First-principles data

[HSE06 on r2SCAN geometries] amorphous In-Zn mixed oxide with a molar In-to-Zn ratio of 2:1, O atom (bonded to 3 In; 3.41 Å from the defect) at interstitial H (charge -1; as H on metal; nearest metals In at 1.8 Å, In at 1.9 Å, In at 3.0 Å, In at 3.4 Å and Zn at 3.7 Å) (remark: such values missed their lab check; a learned potential made the glass; usually not the lowest form at this charge; includes a lasting rearrangement of the glass): ¹⁷O quadrupole coupling constant (C_Q) = 6.50 MHz
[r2SCAN] RhAl (Pm-3m), Ca migration by the vacancy mechanism, on Rh's site, paired with a vacancy of Rh (remark: not checked against measurements; may not be converged with the cell's size): vacancy–solute binding energy, positive for attraction = 0.27 eV
[transition-state theory with Eckart tunneling on ωB97M-V//ωB97X-D3(BJ)] the gas-phase ligand exchange Si(OCH3)4 + GeH4 → SiH(OCH3)3 + GeH3OCH3 (remark: not checked against measurements): log₁₀ reaction probability per collision (100 °C, high-pressure limit) = -27.5, log₁₀ reaction probability per collision (200 °C, high-pressure limit) = -22.7, log₁₀ reaction probability per collision (300 °C, high-pressure limit) = -19.6, log₁₀ reaction probability per collision (400 °C, high-pressure limit) = -17.4
[r2SCAN with half a core hole] amorphous In-Ga oxide (In:Ga = 2:1), O atom (neighbours Ga at 1.86 Å (which has 4 O), In at 2.11 Å (5 O), In at 2.11 Å (6 O); 2.78 Å from the defect) at an O vacancy (charge +2; the missing O was bonded to 3 In and 1 Ga; nearest metals In at 2.4 Å, Ga at 2.5 Å, In at 2.5 Å, In at 2.6 Å and Ga at 3.3 Å) (remark: such values missed their lab check; a learned potential made the glass; includes a lasting rearrangement of the glass): defect-induced shift of the same atom's O K-edge onset = -0.20 eV, O K-edge absorption centroid shift relative to the same atom without the defect = 0.04 eV